compound  space group  system  method  result
monoclinic Ag2Au3  C2/m  under 2 GPa  r²SCAN  mean atomic volume 17 Å³/atom
monoclinic Al2CuPdTa2  C2/m  -  HSE03  calculated E_g 0.0 eV
CdGeSe2  P4/mmm  -  r²SCAN  density ρ 6.302 g/cm3; average nearest-neighbour interatomic distance 2.824 Å; a-axis lattice constant 3.994 Å; c-axis lattice parameter 5.665 Å; ⟨d_NN⟩ (Ge site, 6-fold coordination) 2.827 Å
orthorhombic CaCuIrLa  Amm2  -  MACE-MPA-0 (machine-learned potential)  bulk modulus 57 GPa